{"compound": "Sc3Hf2Sb3", "space_group": "#193", "system": "In_Sb, 1 out of 12", "method": "PBEsol", "substitutional energy [eV]": 1.20}
{"compound": "molybdenum mononitride", "space_group": "#156", "system": "Sb_Mo, 1 out of 18", "method": "r2SCAN+SOC", "substitutional energy [eV]": 4.26}
{"compound": "MgZnSnO4", "space_group": "#8", "system": "S_O (site 5 of 6), 1 out of 16", "method": "optB88-vdW", "remark": "doubtful: it includes the strain energy of another functional's geometry", "substitutional energy [eV]": 3.27}
{"compound": "beta-molybdenum diboride", "system": "Zr_Mo, 1 out of 8", "method": "PBEsol", "substitutional energy [eV]": -0.50}
{"compound": "Ba2Ag3GaAl4", "space_group": "C222", "system": "Ca substituting for Ba, 1 in 6", "method": "HSE06", "substitutional energy [eV]": 0.01}
{"compound": "ScCu5", "space_group": "#191", "system": "Ag_Cu (6-fold site), 1 out of 30", "method": "r2SCAN", "substitutional energy [eV]": 0.54}
{"compound": "Sr5Al6", "space_group": "P-6m2", "system": "Hf substituting for Sr (14-fold site), 1 in 20", "method": "OFR2", "remark": "doubtful: it includes the strain energy of another functional's geometry", "substitutional energy [eV]": 0.82}
{"compound": "ilmenite cadmium metastannate", "system": "Sc_Sn, 1 out of 8", "method": "r2SCAN+D3(BJ)-ATM", "remark": "doubtful: it includes the strain energy of another functional's geometry", "substitutional energy [eV]": -2.46}
{"compound": "Ta2Co", "space_group": "#140", "system": "As_Co, 1 out of 8", "method": "HSE06", "substitutional energy [eV]": -1.99}
{"compound": "D022 TiAl3", "space_group": "I4/mmm", "system": "Sb substituting for Al (site 1 of 2), 1 in 27", "method": "SevenNet-0 (machine-learned potential)", "substitutional energy [eV]": 0.72}
{"compound": "Au3Ag2Zn2", "space_group": "#12", "system": "Al_Zn, 1 out of 8", "method": "r2SCAN", "substitutional energy [eV]": -0.24}
{"compound": "AgBC4N4", "space_group": "P-43m", "system": "Ga substituting for N, 1 in 16", "method": "LDA", "remark": "doubtful: it includes the strain energy of another functional's geometry", "substitutional energy [eV]": 4.55}